Computed values

TiRhCoSn (space group F-43m) by LDA (remark: not the ground state) => magnetic moment 0.30 Bohr magnetons per atom
FeSnPb2O6 (space group R3) by rev-vdW-DF2 => magnetic moment 0.20 Bohr magnetons per atom
Ni8PtCo4 (1 0 0) (space group C2/m), 3.9 Å thick by r²SCAN => magnetic moment 1.15 Bohr magnetons per atom
Na2Fe2OSe2 (space group I4/mmm), (100) surface, 6.0 Å film by r²SCAN => magnetic moment 1.14 Bohr magnetons per atom